Calculated properties

| compound | system | theory | remark | result |
|---|---|---|---|---|
| freestanding (001)-oriented HfO2 thin film 6 cation layers thick, cut from the ferroelectric orthorhombic Pca2_1 phase | polar axis c, with 1 × (3 O replaced by 2 N) on each face per 26 Å² cell, faces named by its polarization as cut | one-shot HSE06 on r2SCAN+rVV10 orbitals and geometries | not checked against measurements; the film left that phase as it relaxed, and what it became depends on the search; the k-mesh can miss a band edge | ionisation energy (polarization's positive face) 7.62 eV; ionisation energy (polarization's negative face) 6.24 eV; electron affinity (polarization's positive face) 3.71 eV; electron affinity (polarization's negative face) 2.33 eV; calculated band gap (counting any surface states) 3.91 eV |
| freestanding (010)-oriented ZrO2 thin film 2 cation layers thick, cut from the ferroelectric orthorhombic Pca2_1 phase | polar axis c, with 2 × (O replaced by 2 F) on each face per 27 Å² cell | one-shot HSE06 on r2SCAN+rVV10 orbitals and geometries | not checked against measurements; the film left that phase as it relaxed, and what it became depends on the search; the k-mesh can miss a band edge | ionisation energy (mean of both faces) 8.72 eV; electron affinity (mean of both faces) 2.75 eV; calculated band gap (counting any surface states) 5.97 eV |